DFT results

## unsupported (10-10) nanosheet of 6 cation layers taken from the wurtzite polymorph of GaN (P6_3mc), 2x1 cell, bare film, In-doped at 1 Ga sites, cell area 33 Å², dopants in the 2nd cation layer
r²SCAN on r²SCAN+rVV10 geometries results
remark: the same calculation in r2SCAN+rVV10 missed its lab check
segregation energy from the film's middle (negative if favorable): -0.084 eV per In